Calculated properties

According to PET-OMat-S (machine-learned potential), a neutral C interstitial (C_i) in CaPtSn (space group P31m, No. 157) (vs. pure elements, 27 atoms/cell) has a defect formation energy of 2.5 eV. At the rev-vdW-DF2 level, a neutral S vacancy (VS) (site 2 of 3) in HfZrS3Te (space group P-3m1, No. 164) (vs. pure elements, 36 atoms/cell) (remark: doubtful: it includes the strain energy of another functional's geometry) shows a defect formation energy of 4.4 eV. At the HSE06 level, a neutral Sb vacancy in Sr3Ca2Sb3 (space group P63/mcm) (32-atom cell, from the pure elements) (remark: doubtful: it includes the strain energy of another functional's geometry) shows a defect formation energy of 3.4 eV. According to HSE06, a neutral Au-on-Y antisite in YAuIn (space group P31m) (27-atom cell, from the pure elements) (remark: doubtful: it includes the strain energy of another functional's geometry) has a defect formation energy of 2.6 eV. According to PBEsol, a neutral Sc vacancy (VSc) in ScGe2 (scandium digermanide) (space group C2/c, No. 15) (48-atom supercell, Ge-rich conditions) has a defect formation energy of 1.7 eV. At the r2SCAN level, a neutral Sb vacancy (VSb) in CuSnSb (space group P3m1, No. 156) (vs. pure elements, 27 atoms/cell) shows a defect formation energy of 1.2 eV. At the PBEsol level, a neutral Ti vacancy (3-fold site) in Ti3SiN2 (space group P63/mmc) (48-atom cell, from the pure elements) shows a defect formation energy of 3.3 eV. According to HSE06, a neutral Sc-on-Sr antisite in Sr2ScRuO6 (space group C2/m) (30-atom cell, from the pure elements) (remark: not the ground state; doubtful: it includes the strain energy of another functional's geometry) has a defect formation energy of -0.3 eV. According to AM05, the neutral Sc self-interstitial (Sc_i) in ScTi2Al4 (space group I4/mmm, No. 139) (vs. pure elements, 28 atoms/cell) (remark: doubtful: it includes the strain energy of another functional's geometry) has a defect formation energy of 1.9 eV. According to SevenNet-l3i5 (machine-learned potential), a neutral Sn vacancy (next to 4 S and 2 Se) in a sheet of SnSSe (24-atom cell, from the pure elements) has a defect formation energy of 2.9 eV. At the HSE06 level, a neutral C vacancy (VC) (site 2 of 3) in Hf6C5O (space group C2/m, No. 12) (vs. pure elements, 36 atoms/cell) (remark: doubtful: it includes the strain energy of another functional's geometry) shows a defect formation energy of 2.1 eV. According to r2SCAN, a neutral C interstitial in Ti4Nb3N7 (space group C2/m) (42-atom cell, from the pure elements) has a defect formation energy of 4.8 eV. At the r2SCAN level, a neutral Nb antisite on the Zr site (NbZr) (site 1 of 2) in Zr4NbN5 (space group R-3m, No. 166) (vs. pure elements, 30 atoms/cell) shows a defect formation energy of 1.4 eV. According to HSE06, a neutral Au vacancy (site 6 of 7) in Pt2Au13 (space group P-1) (30-atom cell, Au-rich) (remark: doubtful: it includes the strain energy of another functional's geometry) has a defect formation energy of 0.8 eV. According to PBEsol, a neutral Te antisite on the Cr site (TeCr) in CsCrTe2 (space group R-3m, No. 166) (vs. pure elements, 28 atoms/cell) has a defect formation energy of 1.3 eV. At the r2SCAN level, a neutral Al vacancy (VAl) (2-fold site) in BaPd2Al9 (space group P6/mmm, No. 191) (vs. pure elements, 24 atoms/cell) shows a defect formation energy of 0.2 eV. At the HSE06+D3(BJ) level, the neutral Ta self-interstitial (Ta_i) in Hf3TaSe8 (space group P-3m1, No. 164) (vs. pure elements, 36 atoms/cell) (remark: doubtful: it includes the strain energy of another functional's geometry) shows a defect formation energy of 1.1 eV. At the PBEsol level, a neutral Te antisite on the Zn site (TeZn) (site 2 of 2) in HgZnTe2 (space group C222, No. 21) (vs. pure elements, 24 atoms/cell) (remark: doubtful: it relaxed to a cell whose proportions differ from the given one's by over 8%) shows a defect formation energy of 2.2 eV. At the HSE06 level, a neutral Mn vacancy in RaMn2O3 (space group C2/m) (36-atom cell, from the pure elements) shows a defect formation energy of 2.3 eV. At the SCAN level, the neutral Sc self-interstitial (Sc_i) in Mg2Sc3Hf (space group P4/mmm, No. 123) (vs. pure elements, 24 atoms/cell) (remark: doubtful: it includes the strain energy of another functional's geometry) shows a defect formation energy of 3.1 eV. According to OFR2, a neutral Si-on-Pd antisite (3-fold site) in Ru3PtPd2Si3 (space group Pm) (36-atom cell, from the pure elements) (remark: doubtful: it includes the strain energy of another functional's geometry) has a defect formation energy of -0.1 eV. According to PET-OMat-S (machine-learned potential), a neutral Al vacancy (VAl) (next to 2 As and 2 Sb) in Ga3Al2As3Sb2 (space group Imm2, No. 44) (vs. pure elements, 30 atoms/cell) has a defect formation energy of 2.5 eV. According to BLYP, a neutral Au antisite on the Zr site (AuZr) in Zr3Pt2AuAl3 (space group P31m, No. 157) (vs. pure elements, 54 atoms/cell) (remark: doubtful: it includes the strain energy of another functional's geometry) has a defect formation energy of 1.2 eV. According to HSE06, a neutral In vacancy (VIn) (site 5 of 5) in Pd2Ni2AgIn5 (space group P3m1, No. 156) (vs. pure elements, 30 atoms/cell) (remark: doubtful: it includes the strain energy of another functional's geometry) has a defect formation energy of 2.4 eV.